Calculated properties

Compound	Symmetry	Case	Method	Remark	Result
AuAg₂Mg₈	No. 12	-	r²SCAN	-	E 66.3 GPa; Poisson's ratio σ 0.29; A_U 0.98
La4Mg	I4/mmm	-	r²SCAN	-	(V_xx − V_yy)/V_zz at the Mg site 0.00
HfBaN₂	No. 129	Nb_Hf defect	r2SCAN with HSE06 band edges	further charges may be stable	trap level E_t − E_v (1+/0) 2.16 eV; donor ionization energy (1+/0) 0.13 eV
PtIr₂Mo₂B₅	No. 44	Mössbauer signal from 193Ir nuclei	r²SCAN	-	Ir Mössbauer ΔE_Q 2.19 mm/s; V_zz(Ir) 12.9 ×10²¹ V/m²; (V_xx − V_yy)/V_zz at the Ir site 0.78
Os₂GdB₂	No. 70	Mössbauer signal from 189Os nuclei	r²SCAN	-	e²qQ for Os 22.87 mm/s; V_zz(Os) 32.1 ×10²¹ V/m²; (V_xx − V_yy)/V_zz at the Os site 0.65
Mg3Nb2O8	Cmce	Ti on Nb's site	r2SCAN with HSE06 band edges	-	acceptor ionization energy (0/1−) 1.74 eV; trap depth E_c − E_t (0/1−) 4.37 eV
Bi2Ga4O9	Pbam	holes	r2SCAN with spin–orbit coupling	-	thermoelectric power (TEP) at 900 K with doping of 1e+18 per cubic centimetre 854 uV/K; thermoelectric power (TEP) at 900 K with doping of 1e+19 per cubic centimetre 655 uV/K; thermoelectric power (TEP) at 900 K with doping of 1e+21 per cubic centimetre 257 uV/K
Cu2AuF8	P-1	-	r2SCAN+U+rVV10	-	saturation magnetic polarisation J_s 0.25 T; electron spin polarisation at ε_F -100 %